{"compound": "wurtzite GaN", "space_group": "P63mc, no. 186", "system": "gallium-site boron next to gallium-site tin (B_{Ga}–Sn_{Ga}), charge +1, C1 symmetry, local vibrational mode: the 7th highest of 7, in a phonon gap", "method": "DFT (r2SCAN)", "share of the mode's kinetic energy (on the defect's B)": 0.22, "share of the mode's kinetic energy (on an N 1.70 Å from the defect's B)": 0.21, "share of the mode's kinetic energy (on an N 1.67 Å from the defect's B)": 0.16, "share of the mode's kinetic energy (on an N 1.65 Å from the defect's B)": 0.11, "share of the mode's kinetic energy (on an N 1.63 Å from the defect's B)": 0.11, "angle of the motion from the c axis (for the defect's B) [degrees]": 31}